Calculated properties

trigonal WVS₂Te₂ (P3m1), under biaxial strain of +4.5% in the (0001) plane, other dimensions fixed / PBE+D3(BJ) / total DOS at the Fermi energy: 0.426 states/eV per atom / spin polarisation near the Fermi level: -70.59 % / maximum spin magnetic moment on a single atom: 0.683 μ_B / energy difference ΔE with respect to the unstrained lattice: 46.95 meV per atom / mean in-plane stress (negative in compression): 7.750 GPa